r2SCAN gives ordered Cs0.5K0.5PbBi in Cm a density of states within about 0.4 eV of the Fermi level of 0.100 states/eV per atom.

HSE06+D3(BJ) gives a 2D slab of Sn3Zr2S5Se5 in Cm (2 layers) an ionization energy of 6.58 eV.

r2SCAN+SOC gives the Ga_Al defect in AlNiTa4 in P4/mcc (1 in 4) a density of states within about 0.4 eV of the Fermi level of 0.679 states/eV per atom.

r2SCAN+SOC predicts that TiCu2Te3 in P21/m (remark: doubtful: it includes the strain energy of another functional's geometry) has a formation energy of -0.47 eV/atom.

PBEsol gives the (100) surface of PtPdGe in I-4m2 (9.9 Å film) a work function of 4.97 eV.

HSE03 predicts that ordered Hf0.25Zr0.5Ti0.25N in P3m1 has a density of states within about 0.4 eV of the Fermi level of 0.240 states/eV per atom.

HSE06 gives the (100) surface of Al4GaN2P3 in I-4m2 (5.4 Å film) an ionization energy of 4.64 eV.

PBEsol+DMFT gives the V_Zr^0 defect (14-fold site) in FeZr6Si2 in P31m (27-atom cell) a largest lasting moment of a d shell in the paramagnet of 0.374 μB and a largest instantaneous moment of a d shell of 1.843 μB.

HSE06 gives the V_O^0 defect (site 7 of 8) in ordered Cd2Sn2.5Ge0.5O8 in P-1 (26-atom cell) a largest shift of a host atom of 0.217 Å.

r2SCAN gives Al5Rh in I4/mcm a lattice constant a of 6.387 Å and a lattice constant c of 9.667 Å.

PBEsol gives the V_In^0 defect in AlIn4CuO8 in F-43m (28-atom cell) a density of states within about 0.4 eV of the Fermi level of 0.287 states/eV per atom, a spin polarisation near the Fermi level of -70.27 %, a net spin moment of the cell of 3 μB and a largest spin moment on one atom of 0.740 μB.

r2SCAN predicts that the (100) surface of WHfSi in Pnma (6.9 Å film) has a mean distance to the nearest neighbour of 2.552 Å, a distance between the film's outermost nuclei of 5.799 Å and a shortest distance between two atoms of 2.414 Å.

PET-OMAD-S (machine-learned potential) gives the (11-20) surface of VTi3C2Sb2 in P3m1 (8.0 Å film) a surface energy of 1.98 J/m2.

r2SCAN predicts that the (10-10) surface of InGeO3 in P-31m (13.9 Å film) has a calculated band gap of 1.70 eV.

PBEsol gives the (001) surface of Pt4Sr3Ge2 in C2/m (8.5 Å film) a density of states within about 0.2 eV of the Fermi level of 0.514 states/eV per atom.

r2SCAN gives Co substituting for Pd (site 2 of 3) in Hf4RhPd3 in Pm (1 in 12) a lattice constant a of 5.366 Å, a lattice constant b of 4.380 Å, a lattice constant c of 6.166 Å, a mean distance from the doped site to its 11 nearest neighbours of 2.829 Å and a change in volume per atom of -0.898 %.

PBEsol predicts that LuYCsBr7 in Amm2 (remark: doubtful) has a hole mass (harmonic mean over directions) of 0.745 m_e.

r2SCAN gives the Nb_Mo^0 defect (next to 6 Nb and 2 Ti) in Mo6Nb5Ti in Immm (24-atom cell, from the pure elements) a formation energy of 0.33 eV.

HISS predicts that the (11-20) surface of Ga4BAs4Sb in R3m (5.9 Å film) has an electron affinity of 4.38 eV.

HSE06+D3 predicts that a 2D slab of SbAsTe3 in Pnma (3 layers) has a calculated smallest direct gap of 1.055 eV.

GW (G0W0 from r2SCAN) gives Ba2Si in Pnma a calculated band gap of 0.26 eV.

PBEsol+DMFT gives Sc substituting for Ti in TiCoPtAl in R3m (1 in 8) a largest lasting moment of a d shell in the paramagnet of 1.194 μB and a largest instantaneous moment of a d shell of 1.645 μB.

PBEsol gives a (001) film of PdAu2Cu2Zn2 (about 12 Å thick (on the ordered crystal's own axes), with Cd for the outermost Au) (remark: doubtful) a density of states within about 0.2 eV of the Fermi level of 0.382 states/eV per atom.

vdW-DF gives the V_Al^0 defect in Al2RhZr6 in P-62m (27-atom cell) a density of states within about 0.4 eV of the Fermi level of 1.127 states/eV per atom.

LDA gives the Pt_Al defect in AlMn in Pm-3m (1 in 16) a density of states within about 0.4 eV of the Fermi level of 1.236 states/eV per atom, a spin polarisation near the Fermi level of -55.26 %, a net spin moment of the cell of 33.02 μB and a largest spin moment on one atom of 2.082 μB.

PBEsol predicts that Pd2AuCu2 in Cmcm has a bulk modulus of 184 GPa.

r2SCAN+SOC predicts that Sb substituting for As in BaTaRuAs2 in I-4m2 (1 in 10) (remark: doubtful: it includes the strain energy of another functional's geometry) has a substitution energy of 1.00 eV.

rev-vdW-DF2 gives Bi2Sr2O2Se3 in C2/m a calculated band gap of 1.15 eV.

PBEsol gives the (0001) surface of Co3Nb in R-3m (8.2 Å film) a surface energy of 2.84 J/m2.

r2SCAN predicts that wakefieldite (VYO4) has a lattice constant a of 7.131 Å and a lattice constant c of 6.296 Å. Experiment gives it a = 7.123, c = 6.291 Å (zircon).

EAM (force field) predicts that Ag3Pt2 in I4/mmm has a shear modulus (Hill average) of 47.39 GPa, a Young's modulus (Hill average) of 128.6 GPa, an elastic constant C11 of 273.6 GPa, an elastic constant C12 of 103.4 GPa, an elastic constant C13 of 125.4 GPa and an elastic constant C33 of 150.5 GPa.

HSE06 gives a neutral Ga vacancy (8-fold site) in BaMg6Ga4 in P-6m2 (33-atom cell) a density of states within about 0.4 eV of the Fermi level of 0.282 states/eV per atom.